{"formula": "Ni substituting for Al at the Σ5 (310)[001] symmetric tilt grain boundary in θ-CuAl2", "case": "2.2 solute atoms per nm²", "xc": "DFT (r2SCAN)", "remark": "may include another fault beside the boundary", "minimum Ni-Al distance [angstrom]": 2.31, "minimum Ni-Cu distance [angstrom]": 2.54, "additional expansion perpendicular to the boundary plane vs. the clean boundary [angstrom]": -0.25}
{"formula": "hexagonal GaN", "case": "complex formed by germanium incorporated on the gallium sublattice and a nitrogen self-interstitial (Ge_Ga–N_i), total spin moment of 1 μB in the +1 charge state and 0 μB in the 0 charge state", "xc": "HISS", "remark": "this method missed its lab check", "(0/1+) CTL above the VBM [eV]": 2.21, "donor ionization energy (0/1+) [eV]": 1.85}
{"formula": "formation of N(CH3)2* and NH2* from (CH3)2NNH2* on iridium (111) precovered with PF3 at an areal density of 2.9 × 10¹⁴ cm⁻²", "case": "in-plane cell area 1.03 nm²", "xc": "rev-vdW-DF2", "d_TS(N–N) of the breaking bond [angstrom]": 1.97, "imaginary frequency of the transition state (magnitude, rigid slab) [cm-1]": 177, "net adsorbate charge at the transition state from Bader analysis [e]": 0.10, "ZPE correction to the forward barrier [eV]": -0.10}
{"formula": "HfZrO4", "sg": "Pc, No. 7", "case": "complex formed by scandium incorporated on the hafnium sublattice and an oxygen monovacancy (Sc_Hf–V_O), O site, CN = 2 Hf + 2 Zr, ⟨d⟩ = 2.19 Å, M = 1 μB (q = 0) and 0 μB (q = -1), metastable geometry for q = 0", "xc": "HISS", "remark": "such barriers missed their lab check, and real ones can be far lower", "classical electron trapping barrier from configuration-coordinate potential energy curves, defect charge 0 before capture [eV]": 0.17, "ΔE_b for e⁻ capture (Marcus), initial charge state 0 [eV]": 0.14}